First-principles data

According to MACE-MPA-0 (machine-learned potential), neutral v_Ta (site 2 of 2) in Hf3Ta2S3Se7 (space group #156) (45-atom simulation cell, with respect to the elemental phases) (remark: doubtful: it includes the strain energy of another functional's geometry) has a formation energy of 3.08 eV. At the DFT (PBEsol) level, neutral Au_Ge in SrAuAl4Ge2 (space group #166) (32-atom simulation cell, with respect to the elemental phases) shows a formation energy of 0.04 eV. According to hybrid DFT (HSE06), a neutral Al-on-Mo antisite (site 3 of 3) in Mo3Cu4Al4 (space group Cm) (33-atom cell, from the pure elements) (remark: doubtful: it includes the strain energy of another functional's geometry) has a formation energy of -0.45 eV. At the r2SCAN+rVV10 level, neutral B_Ni in ScIr2NiB (space group #123) (30-atom simulation cell, with respect to the elemental phases) (remark: doubtful: it includes the strain energy of another functional's geometry) shows a formation energy of 0.27 eV. According to DFT (r2SCAN), neutral Mg_Cu in MgScCu2Ga2 (space group #164) (36-atom simulation cell, with respect to the elemental phases) has a formation energy of 0.60 eV. According to hybrid DFT (HSE06), a neutral H interstitial in SrTeO4 (space group I41/a) (24-atom cell, from the pure elements) has a formation energy of 0.39 eV. At the DFT (PBEsol) level, neutral Sb_i in La5YSb6 (space group #12) (36-atom simulation cell, with respect to the elemental phases) shows a formation energy of 2.40 eV. According to MACE-MPA-0 (machine-learned potential), neutral Sn_S (next to 1 Sn and 2 Zr) in SnZr2MoS8 (space group #12) (24-atom simulation cell, with respect to the elemental phases) has a formation energy of 0.68 eV. At the DFT (PBEsol) level, neutral v_Ga in Y2ScGaN (space group #123) (30-atom simulation cell, with respect to the elemental phases) shows a formation energy of 3.50 eV. According to PET-OMat-S (machine-learned potential), a neutral W-on-Cr antisite in WCrB (space group Immm) (30-atom cell, from the pure elements) has a formation energy of 1.04 eV. At the PET-OMat-S (machine-learned potential) level, neutral v_Mg in Mg2NiAg (space group #225) (32-atom simulation cell, with respect to the elemental phases) shows a formation energy of 1.86 eV. According to DFT-LDA, neutral Mg_Sc in MgSc3O (space group #221) (40-atom simulation cell, with respect to the elemental phases) (remark: doubtful: it includes the strain energy of another functional's geometry) has a formation energy of 1.22 eV. According to r2SCAN-L, a neutral Cu interstitial in VF3 (space group Pm-3m) (32-atom cell, F-rich) (remark: doubtful: it includes the strain energy of another functional's geometry) has a formation energy of 2.28 eV. At the PET-OMat-S (machine-learned potential) level, neutral S_Se in CuIn5S4Se4 (space group #111) (28-atom simulation cell, with respect to the elemental phases) shows a formation energy of -0.04 eV. According to PET-OMat-S (machine-learned potential), neutral P_As (site 4 of 5) in In7GaP3As5 (space group #1) (32-atom simulation cell, with respect to the elemental phases) has a formation energy of 0.00 eV. At the hybrid DFT (HSE06) level, a neutral Ca vacancy in a sheet of CaO4Cl2 (28-atom cell, from the pure elements) (remark: doubtful: it includes the strain energy of another functional's geometry) shows a formation energy of 9.57 eV. At the WC level, neutral Mg_Zn (site 3 of 3) in MgPd6Zn5 (space group #65) (36-atom simulation cell, with respect to the elemental phases) (remark: doubtful: it includes the strain energy of another functional's geometry) shows a formation energy of -0.33 eV. At the DFT (PBEsol) level, neutral v_Au (13-fold site) in NiAu3 (space group #123) (gold-rich, 32 atoms/cell) shows a formation energy of 1.35 eV. At the hybrid DFT (HSE06) level, neutral v_Sn in Ni9Sn2Sb (space group #139) (48-atom simulation cell, with respect to the elemental phases) (remark: doubtful: it includes the strain energy of another functional's geometry) shows a formation energy of 3.65 eV. At the DFT (r2SCAN) level, neutral Cu_Zn (site 1 of 3) in MgLa2Cu3Zn4 (space group #115) (40-atom simulation cell, with respect to the elemental phases) shows a formation energy of 0.39 eV. According to AM05, neutral H_i in Zr3In2Al (space group #123) (24-atom simulation cell, with respect to the elemental phases) (remark: doubtful: it includes the strain energy of another functional's geometry) has a formation energy of -0.16 eV. At the DFT (PBEsol) level, neutral Li_i in ordered Si3.5Ge1.5C2 (space group #1) (28-atom simulation cell, with respect to the elemental phases) shows a formation energy of 0.83 eV. According to DFT (r2SCAN), neutral Y_Al (site 2 of 2) in Y5ScAl4 (space group #123) (40-atom simulation cell, with respect to the elemental phases) has a formation energy of 1.38 eV. At the DFT (r2SCAN) level, neutral v_As (site 1 of 2) in In2Al2PAs3 (space group #38) (32-atom simulation cell, with respect to the elemental phases) shows a formation energy of 3.46 eV. According to r2SCAN+D3(BJ)-ATM, neutral v_Mo (next to 2 Mo, 4 Nb and 2 Ta) in TaNb2Mo5 (space group #139) (32-atom simulation cell, with respect to the elemental phases) has a formation energy of 3.61 eV. According to DFT (r2SCAN), neutral v_Ni in NiSiP2 (space group #115) (32-atom simulation cell, with respect to the elemental phases) has a formation energy of 2.12 eV. According to r2SCAN+rVV10, neutral Co_Si in Co6BSi2 (space group #189) (27-atom simulation cell, with respect to the elemental phases) has a formation energy of 1.21 eV. At the TM level, neutral Se_Pt (next to 3 Se and 3 Te) in PtSeTe (space group #164) (36-atom simulation cell, with respect to the elemental phases) (remark: doubtful: it includes the strain energy of another functional's geometry) shows a formation energy of 1.51 eV. At the DFT (PBEsol) level, neutral v_Sb (site 2 of 4) in Bi2Sb4Se3Te6 (space group #156) (45-atom simulation cell, with respect to the elemental phases) (remark: doubtful: it includes the strain energy of another functional's geometry) shows a formation energy of 2.02 eV. According to DFT (r2SCAN), neutral v_Sb (site 1 of 2) in In3NPSb (space group #8) (36-atom simulation cell, with respect to the elemental phases) has a formation energy of 0.65 eV. According to r2SCAN+SOC, neutral v_Ag (site 4 of 5) in Mg3Ag12Al (space group #123) (32-atom simulation cell, with respect to the elemental phases) (remark: doubtful: it includes the strain energy of another functional's geometry) has a formation energy of 0.79 eV. According to DFT (PBEsol), neutral Al_Ga (site 3 of 4) in Ga4Al4P7As (space group #160) (48-atom simulation cell, with respect to the elemental phases) has a formation energy of -0.34 eV.